DFT results

Within r²SCAN+rVV10, monoclinic TlCuHgSe2 (thallium copper mercury selenide) (space group No. 13) is found to have a number of 6s electrons per thallium atom in filled states of 1.9, a mean energy of the filled thallium 6s states measured from the valence band edge of -5.06 eV, a number of 6p electrons per thallium atom in filled states of 1.0, a number of 3d electrons per copper atom in filled states of 9.7, a mean energy of the filled copper 3d states measured from the valence band edge of -2.48 eV and a number of 5d electrons per mercury atom in filled states of 9.9.

Within DFT (r2SCAN), beta-Cu2V2O7 is found to have a number of 3d electrons per copper atom in filled states of 9.1, a mean energy of the filled copper 3d states measured from the valence band edge of -1.91 eV, a number of 3d electrons per vanadium atom in filled states of 2.9, a mean energy of the filled vanadium 3d states measured from the valence band edge of -3.83 eV, a number of 2p electrons per oxygen atom in filled states of 4.9 and a mean energy of the filled oxygen 2p states measured from the valence band edge of -3.15 eV.

Within r²SCAN+rVV10, tetragonal UBr4F (space group No. 87) is found to have a number of 6d electrons per uranium atom in filled states of 1.8, a mean energy of the filled uranium 6d states measured from the valence band edge of -2.67 eV, a number of 5f electrons per uranium atom in filled states of 2.7, a mean energy of the filled uranium 5f states measured from the valence band edge of -0.75 eV, a number of 4p electrons per bromine atom in filled states of 5.1 and a mean energy of the filled bromine 4p states measured from the valence band edge of -1.43 eV.

Within r²SCAN+rVV10, monoclinic C12H15Cl2O4P (space group No. 4) is found to have a number of 2p electrons per oxygen atom in filled states of 4.7, a mean energy of the filled oxygen 2p states measured from the valence band edge of -3.50 eV, a number of 3p electrons per chlorine atom in filled states of 5.0 and a mean energy of the filled chlorine 3p states measured from the valence band edge of -2.87 eV.

monoclinic Na3Ag3CuCl8 (sodium silver copper chloride) (space group No. 12) was studied in r²SCAN+U, where its number of 4d electrons per silver atom in filled states equals 9.9, its mean energy of the filled silver 4d states measured from the valence band edge equals -1.74 eV, its number of 3d electrons per copper atom in filled states equals 9.3, its mean energy of the filled copper 3d states measured from the valence band edge equals -4.25 eV, its number of 3p electrons per chlorine atom in filled states equals 5.6 and its mean energy of the filled chlorine 3p states measured from the valence band edge equals -2.80 eV.

Within DFT (r2SCAN), monoclinic Y4AlSiO8N (space group No. 14) is found to have a number of 2p electrons per oxygen atom in filled states of 5.0, a mean energy of the filled oxygen 2p states measured from the valence band edge of -2.57 eV, a number of 2p electrons per nitrogen atom in filled states of 4.5 and a mean energy of the filled nitrogen 2p states measured from the valence band edge of -1.50 eV.

Mg2Ag5Sn (space group I4/mmm) was studied in DFT (r2SCAN), where its number of 4d electrons per silver atom in filled states equals 9.9, its EF-referenced center of mass of the occupied Ag 4d partial DOS equals -5.24 eV, its number of 5s electrons per tin atom in filled states equals 1.7, its EF-referenced center of mass of the occupied Sn 5s partial DOS equals -7.73 eV, its number of 5p electrons per tin atom in filled states equals 3.5 and its EF-referenced center of mass of the occupied Sn 5p partial DOS equals -3.64 eV.

orthorhombic NiPd6Al intermetallic (space group No. 65) was studied in DFT (r2SCAN), where its number of 3d electrons per nickel atom in filled states equals 8.6, its EF-referenced center of mass of the occupied Ni 3d partial DOS equals -2.32 eV, its number of 4d electrons per palladium atom in filled states equals 9.3, its EF-referenced center of mass of the occupied Pd 4d partial DOS equals -2.73 eV, its number of 3p electrons per aluminum atom in filled states equals 2.0 and its EF-referenced center of mass of the occupied Al 3p partial DOS equals -3.83 eV.

Within DFT (r2SCAN), cubic Ca2AgZn6 intermetallic (space group No. 225) is found to have a number of 4d electrons per silver atom in filled states of 9.9, an EF-referenced center of mass of the occupied Ag 4d partial DOS of -5.27 eV, a number of 3d electrons per zinc atom in filled states of 10 and an EF-referenced center of mass of the occupied Zn 3d partial DOS of -7.48 eV.

Within r²SCAN+rVV10, monoclinic Hg3ZrSe2Br6 (space group No. 14) is found to have a number of 5d electrons per mercury atom in filled states of 9.9, a mean energy of the filled mercury 5d states measured from the valence band edge of -5.89 eV, a number of 4d electrons per zirconium atom in filled states of 2.5, a number of 4p electrons per selenium atom in filled states of 4.6, a mean energy of the filled selenium 4p states measured from the valence band edge of -2.20 eV and a number of 4p electrons per bromine atom in filled states of 5.5.

hexagonal Y3Rh2IrSn3 intermetallic (space group No. 189) was studied in DFT (r2SCAN), where its number of 5s electrons per tin atom in filled states equals 1.3, its EF-referenced center of mass of the occupied Sn 5s partial DOS equals -7.82 eV, its number of 5p electrons per tin atom in filled states equals 2.8 and its EF-referenced center of mass of the occupied Sn 5p partial DOS equals -2.94 eV.

Within r²SCAN+rVV10, tetragonal LiAlTe2 (lithium aluminum telluride) (space group No. 122) is found to have a number of 3p electrons per aluminum atom in filled states of 1.8, a number of 5s electrons per tellurium atom in filled states of 1.7, a mean energy of the filled tellurium 5s states measured from the valence band edge of -10.41 eV, a number of 5p electrons per tellurium atom in filled states of 4.7 and a mean energy of the filled tellurium 5p states measured from the valence band edge of -1.70 eV.

tetragonal GdNi2Si2 (gadolinium nickel silicide) (space group No. 139) was studied in DFT (r2SCAN), where its number of 3p electrons per silicon atom in filled states equals 3.0 and its EF-referenced center of mass of the occupied Si 3p partial DOS equals -3.59 eV.

rhombohedral Ba2Mg15In2 intermetallic (space group No. 166) was studied in DFT (r2SCAN), where its number of 5p electrons per barium atom in filled states equals 6.0, its EF-referenced center of mass of the occupied Ba 5p partial DOS equals -13.78 eV, its number of 5s electrons per indium atom in filled states equals 1.6, its EF-referenced center of mass of the occupied In 5s partial DOS equals -5.34 eV, its number of 5p electrons per indium atom in filled states equals 3.4 and its EF-referenced center of mass of the occupied In 5p partial DOS equals -2.33 eV.

Within r²SCAN+rVV10, rhombohedral GeBi2Po4 (space group No. 166) is found to have a number of 6p electrons per bismuth atom in filled states of 2.8, a mean energy of the filled bismuth 6p states measured from the valence band edge of -3.28 eV, a number of 6p electrons per polonium atom in filled states of 4.2 and a mean energy of the filled polonium 6p states measured from the valence band edge of -2.49 eV.

orthorhombic YbMn2O5 (ytterbium manganese oxide) (space group No. 55) was studied in r²SCAN+U, where its number of 2p electrons per oxygen atom in filled states equals 5.0 and its EF-referenced center of mass of the occupied O 2p partial DOS equals -3.52 eV.

Within DFT (r2SCAN), tetragonal Sr2NiCu3Sb4 (strontium nickel copper antimonide) (space group No. 115) is found to have a number of 5p electrons per antimony atom in filled states of 4.1 and an EF-referenced center of mass of the occupied Sb 5p partial DOS of -3.38 eV.

tetragonal Sr2Pd4InBi3 intermetallic (space group No. 115) was studied in r²SCAN+rVV10, where its number of 6s electrons per bismuth atom in filled states equals 1.7, its EF-referenced center of mass of the occupied Bi 6s partial DOS equals -11.34 eV, its number of 6p electrons per bismuth atom in filled states equals 3.7 and its EF-referenced center of mass of the occupied Bi 6p partial DOS equals -3.08 eV.

tetragonal Ti4Ga2AlGe5 (titanium gallium aluminum germanide) (space group No. 119) was studied in DFT (r2SCAN), where its number of 3p electrons per aluminum atom in filled states equals 2.1, its EF-referenced center of mass of the occupied Al 3p partial DOS equals -4.31 eV, its number of 4s electrons per germanium atom in filled states equals 1.4, its EF-referenced center of mass of the occupied Ge 4s partial DOS equals -8.66 eV, its number of 4p electrons per germanium atom in filled states equals 2.9 and its EF-referenced center of mass of the occupied Ge 4p partial DOS equals -3.48 eV.

Within DFT (r2SCAN), orthorhombic SrIn3 intermetallic (space group No. 63) is found to have a number of 5s electrons per indium atom in filled states of 1.2, an EF-referenced center of mass of the occupied In 5s partial DOS of -5.59 eV, a number of 5p electrons per indium atom in filled states of 2.2 and an EF-referenced center of mass of the occupied In 5p partial DOS of -2.89 eV.

cubic BaPd4Bi12 intermetallic (space group No. 204) was studied in r²SCAN+rVV10, where its number of 5p electrons per barium atom in filled states equals 6.0, its EF-referenced center of mass of the occupied Ba 5p partial DOS equals -14.45 eV, its number of 4d electrons per palladium atom in filled states equals 9.3, its EF-referenced center of mass of the occupied Pd 4d partial DOS equals -3.48 eV, its number of 6s electrons per bismuth atom in filled states equals 1.9 and its EF-referenced center of mass of the occupied Bi 6s partial DOS equals -11.03 eV.

Within DFT (r2SCAN), rhombohedral FrRu2O8 (francium ruthenium oxide) (space group No. 166) is found to have a number of 4d electrons per ruthenium atom in filled states of 5.1, an EF-referenced center of mass of the occupied Ru 4d partial DOS of -7.41 eV, a number of 2p electrons per oxygen atom in filled states of 4.6 and an EF-referenced center of mass of the occupied O 2p partial DOS of -4.41 eV.

NaCl-type SnS was studied in DFT (r2SCAN), where its number of 5s electrons per tin atom in filled states equals 1.9, its EF-referenced center of mass of the occupied Sn 5s partial DOS equals -6.33 eV, its number of 5p electrons per tin atom in filled states equals 1.6, its number of 3p electrons per sulfur atom in filled states equals 4.6 and its EF-referenced center of mass of the occupied S 3p partial DOS equals -3.98 eV.

Within DFT (r2SCAN), tetragonal Ni5AuAl4 intermetallic (space group No. 123) is found to have a number of 3d electrons per nickel atom in filled states of 9.0, an EF-referenced center of mass of the occupied Ni 3d partial DOS of -2.15 eV, a number of 5d electrons per gold atom in filled states of 9.7, an EF-referenced center of mass of the occupied Au 5d partial DOS of -4.73 eV, a number of 3p electrons per aluminum atom in filled states of 2.4 and an EF-referenced center of mass of the occupied Al 3p partial DOS of -4.53 eV.

Within DFT (r2SCAN), tetragonal La2ReO5 (lanthanum rhenium oxide) (space group No. 87) is found to have a number of 5d electrons per lanthanum atom in filled states of 1.1, a mean energy of the filled lanthanum 5d states measured from the valence band edge of -3.70 eV, a number of 4f electrons per lanthanum atom in filled states of 0.2, a mean energy of the filled lanthanum 4f states measured from the valence band edge of -2.57 eV, a number of 5d electrons per rhenium atom in filled states of 4.6 and a mean energy of the filled rhenium 5d states measured from the valence band edge of -4.35 eV.

tetragonal Mg2AgIn8 intermetallic (space group No. 123) was studied in DFT (r2SCAN), where its number of 4d electrons per silver atom in filled states equals 9.7, its EF-referenced center of mass of the occupied Ag 4d partial DOS equals -5.52 eV, its number of 5s electrons per indium atom in filled states equals 1.3, its EF-referenced center of mass of the occupied In 5s partial DOS equals -5.07 eV, its number of 5p electrons per indium atom in filled states equals 2.1 and its EF-referenced center of mass of the occupied In 5p partial DOS equals -3.40 eV.

Within DFT (r2SCAN), orthorhombic LiPb2SbS4 (space group No. 74) is found to have a number of 6s electrons per lead atom in filled states of 1.9, an EF-referenced center of mass of the occupied Pb 6s partial DOS of -7.63 eV, a number of 6p electrons per lead atom in filled states of 1.5, a number of 5s electrons per antimony atom in filled states of 1.9, an EF-referenced center of mass of the occupied Sb 5s partial DOS of -8.79 eV and a number of 5p electrons per antimony atom in filled states of 2.3.

ScRhCuAu (space group Pmmm) was studied in DFT (r2SCAN), where its number of 3d electrons per scandium atom in filled states equals 1.9, its EF-referenced center of mass of the occupied Sc 3d partial DOS equals -3.27 eV, its number of 4d electrons per rhodium atom in filled states equals 8.5, its EF-referenced center of mass of the occupied Rh 4d partial DOS equals -2.64 eV, its number of 3d electrons per copper atom in filled states equals 9.7 and its EF-referenced center of mass of the occupied Cu 3d partial DOS equals -3.20 eV.

Within r²SCAN+rVV10, trigonal In2Se (indium selenide) (space group No. 164) is found to have a number of 5s electrons per indium atom in filled states of 1.4, an EF-referenced center of mass of the occupied In 5s partial DOS of -4.95 eV, a number of 5p electrons per indium atom in filled states of 1.5, a number of 4p electrons per selenium atom in filled states of 4.5 and an EF-referenced center of mass of the occupied Se 4p partial DOS of -3.94 eV.

tetragonal Pt2PdSb (platinum palladium antimonide) (space group No. 123) was studied in DFT (r2SCAN), where its number of 5p electrons per antimony atom in filled states equals 3.0 and its EF-referenced center of mass of the occupied Sb 5p partial DOS equals -5.71 eV.

Within r²SCAN+U, rhombohedral CaFeSn(PO4)3 (space group No. 161) is found to have a number of 3p electrons per phosphorus atom in filled states of 1.0, a mean energy of the filled phosphorus 3p states measured from the valence band edge of -5.16 eV, a number of 2p electrons per oxygen atom in filled states of 5.1 and a mean energy of the filled oxygen 2p states measured from the valence band edge of -2.93 eV.

LiTaO3 (space group R-3c) was studied in DFT (r2SCAN), where its number of 5d electrons per tantalum atom in filled states equals 2.3, its mean energy of the filled tantalum 5d states measured from the valence band edge equals -3.49 eV, its number of 2p electrons per oxygen atom in filled states equals 5.0 and its mean energy of the filled oxygen 2p states measured from the valence band edge equals -2.01 eV.